r2SCAN on HSE06 geometries gives B on Ga's site next to Ca on Ga's site in wurtzite GaN [P63mc] (charge 0, spin 1/2, about Cs symmetry, nucleus: N with 3 Ga at 1.96 Å, with the most spin) (remark: in a test radical the isotropic part was over 25% off the all-electron value) an isotropic ¹⁴N hyperfine coupling a of 55.6 MHz and an axial ¹⁴N hyperfine coupling b (A∥ = a + 2b) of 36.6 MHz.
HSE06 gives the Si_{B}–C_{N} pair in hexagonal boron nitride (at the measured lattice, charge +1, spin 1/2, about Cs symmetry, nucleus: N with 3 B at 1.44 to 1.46 Å, 2.57 Å from the atom with the most spin, mean of 2 alike) an isotropic ¹⁴N hyperfine coupling a of 0.85 MHz, an axial ¹⁴N hyperfine coupling b (A∥ = a + 2b) of 1.19 MHz, a quadrupole coupling eQVzz/h of ¹⁴N of -0.42 MHz, a field-gradient asymmetry η of 0.66, a net spin on the atom (in its Voronoi cell) of 0.022 electrons and a net s spin on the atom (in its PAW sphere) of 0.001 electrons.
PBEsol on HSE06 geometries gives Y on Al's site next to a vacancy of Al in wurtzite AlN [P63mc] (charge -1, spin 1, about Cs symmetry, nucleus: N with 2 Al at 1.78 to 1.79 Å and 1 Y at 2.10 Å, 3.16 Å from the atom with the most spin) an isotropic ¹⁴N hyperfine coupling a of 9.58 MHz, an axial ¹⁴N hyperfine coupling b (A∥ = a + 2b) of 6.88 MHz and a net spin on the atom (in its Voronoi cell) of 0.325 electrons.